First-principles data

| formula | space group | case | theory | result |
|---|---|---|---|---|
| Zr(SO4)2 | Pnma | at 300 K | r2SCAN | median mean free path of heat carriers 3.1 nm; median relaxation time τ of the heat carriers 1.5 ps |
| FeMgP4O12 | C2/c | calculated at 300 K | r2SCAN+U | median mean free path of heat carriers 20 nm; median speed of heat-carrying phonons 3.2 km/s; median relaxation time τ of the heat carriers 5.6 ps |
| C2H13B11KNO | C2/m | calculated at 300 K | r2SCAN+rVV10 | median mean free path of heat carriers 4.3 nm; median relaxation time τ of the heat carriers 1.9 ps |
| Cu3(CO3)2(OH)2 | P21/c | at 300 K | r2SCAN | median mean free path of heat carriers 34 nm; median relaxation time τ of the heat carriers 13 ps |